DFT results

Crystal & System & Method & Average Pb–host bond length in the topmost atomic layer [Å] & Mean Pb–host bond length d$_{avg}$ at a site in the second atomic layer [Å] & Mean Pb–host bond length in the third atomic layer (between the dimer rows) [Å] & Mean Pb–host bond length at a layer-3 site under a dimer row [Å] & Mean Pb–host bond distance at a fourth-layer site between the dimer rows [Å] & Mean Pb–host bond length in the fourth atomic layer (under a dimer row) [Å] \\
\hline
H-terminated Si(001)-(2×1) under −1.5% in-plane strain & neutral Pb atom on Si's site, surface cell area 2.29 nm² & r²SCAN+rVV10 & 2.63 & 2.60 & 2.58 & 2.58 & 2.58 & 2.54 \\